* BiCuO₂ (space group P2₁/m, no. 11): Meep, on r2SCAN with the gap of HSE06 wire-grid polarizer extinction ratio at 248 nm 28.7 dB, wire-grid transmittance T at λ = 248 nm 47 %
* Re₃Ru₂OsB₉ (space group R3m, no. 160): Meep, on r2SCAN wire-grid polarizer extinction ratio at 248 nm 39.1 dB, wire-grid transmittance T at λ = 248 nm 42 %